Simulation summary

Calculations on tetragonal perovskite BaTiO₃ (under biaxial strain of -3.6% in the (001) plane) with rigid-ion Morse (force field) (remark: doubtful: it relaxed to a cell whose proportions differ from the given one's by over 8%) yield a total energy per atom referenced to zero strain of 24.56 meV atom⁻¹ and a mean biaxial stress (tension positive) of -9.024 GPa.

With MACE-MPA-0 (machine-learned potential), we obtain for a freestanding sheet of CrGeTe₃ (biaxial in-plane strain ε = +1.2%) a total energy per atom referenced to zero strain of 2.438 meV atom⁻¹ and an average in-plane stress (tensile positive) of 0.758 N/m.

Calculations on orthorhombic La₂Ru₆InSi₃ in Pmm2 (+3% [001] uniaxial strain, lateral dimensions fixed) with MACE-MPA-0 (machine-learned potential) (remark: doubtful: it relaxed to a cell whose proportions differ from the given one's by over 8%) yield a total energy per atom referenced to zero strain of 7.154 meV atom⁻¹ and a uniaxial stress (+ tensile, − compressive) of 4.047 GPa.

With MACE-MPA-0 (machine-learned potential), we obtain for orthorhombic Fe₂PtNi in Cmmm (under biaxial strain of +1.5% in the (010) plane) a total energy per atom referenced to zero strain of 3.748 meV atom⁻¹ and a mean biaxial stress (tension positive) of 3.080 GPa.

Calculations on orthorhombic PbCl₂ (under uniaxial strain of +0.8% in the [100] direction) with GGA-PBEsol yield a total energy per atom referenced to zero strain of 0.156 meV atom⁻¹ and a uniaxial stress (+ tensile, − compressive) of 0.243 GPa.

Calculations on MgCdSn2O6 in R3 (+0.5% biaxial strain in the (0001) plane) with SevenNet-0+D3(BJ) (machine-learned potential) yield a total energy per atom referenced to zero strain of 0.545 meV atom⁻¹ and a mean biaxial stress (tension positive) of 1.418 GPa.

With PET-OMat-S (machine-learned potential), we obtain for trigonal Na₂SeO₃ in P321 (+2.25% biaxial (0001) strain at constant perpendicular cell length) a total energy per atom referenced to zero strain of 4.836 meV atom⁻¹ and a mean biaxial stress (tension positive) of 2.156 GPa.

Calculations on trigonal TaNbMo₂P₄ in P3m1 ([11̄00]–[0001] shear strain: +3.6%) with SevenNet-l3i5 (machine-learned potential) yield a total energy per atom referenced to zero strain of 8.748 meV atom⁻¹ and a τ of 5.046 GPa.